Computed values

When a (100) surface slab of MoO₂ (thickness ~9 Å, S replacing the outermost O atoms) is calculated with LDA, the density of states within about 0.2 eV of the Fermi level is 0.732 states/eV per atom, the spin polarisation near the Fermi level is 2.98 % and the largest spin moment on one atom is 0.950 μB.
We ran PBEsol+D3 on a neutral arsenic antisite on the phosphorus site (AsP) in Ga₂AlPAs₂ (space group I4̄m2) (simulation box of 30 atoms) and found that its calculated widest gap near the Fermi level is 1.304 eV and its calculated gap between filled and empty levels is 1.304 eV.
We ran PBE on Sn substituting for Al (next to 1 As and 3 Sb) in Al3Sb2As (space group P3m1) (1 in 12) and found that its substitution energy is 1.14 eV.
When bismuth at the selenium position (BiSe) in BaMgSe₂ (space group R3̄m) (1 out of 14) is calculated with AM05, the net spin moment of the cell is 0.923 μB and the largest spin moment on one atom is 0.475 μB.